| crystal | symmetry | functional | computed energy gap [eV] | expt. |
|---|---|---|---|---|
| PbSb<sub>2</sub>P<sub>2</sub>I<sub>2</sub> | #160 | LAK | 0.00 | - |
| Ti3Nb | Imm2 | DFT (LDA) | 0.00 | Ti3Nb (phase not stated): band gap = 0 eV (a metal, no gap) |